Calculated properties

Task: estimate the one-shot HSE06 on r²SCAN+rVV10 orbitals and geometries result for an M-phase (P21/c) HfO$_{2}$ (-111) film with 6 layers of metal ions and vacuum on both sides (Ba-doped in the first subsurface cation layer, 1 Ba on Hf sites and 1 oxygen vacancy per 44 Å², unpassivated) (remark: the same calculation in r2SCAN+rVV10 missed its lab check).
Answer: segregation energy from the film's middle (negative if favorable) -0.272 eV per Ba